DFT results

CoSi2 (Fm-3m), H migration by the interstitial mechanism, at the highest saddle for diffusion in three dimensions, H next to 2 Co and 2 Si by r2SCAN meta-GGA -> lower local-mode energy ħω_⊥ of hydrogen transverse to the path (frozen host) 116 meV, higher vibrational energy ħω of H perpendicular to the migration path (host atoms fixed) 227 meV